Computed values

## CpH adsorbed on Al-terminated D023-ZrAl3(110)
rev-vdW-DF2 results
nearest surface Al distance from adsorbate C: 2.10 Å
longest intra-adsorbate C-C bond length: 1.53 Å